When CaHg3 (space group P63/mmc) is calculated with r²SCAN, the volume is 24.6 Å³ per atom.